Within r2SCAN, an atomically thin sheet of Hf2V2S4TeSe3 is found to have an average nearest-neighbor distance ⟨d_NN⟩ of 2.478 Å, a thickness d from the bottommost to the topmost atom of 3.555 Å, an a-axis lattice constant of 7.121 Å, a b lattice parameter of 12.31 Å, a mean separation ⟨d⟩ between tellurium and its 3 closest neighbors of 2.849 Å and a mean separation ⟨d⟩ between selenium and its 3 closest neighbors of 2.607 Å.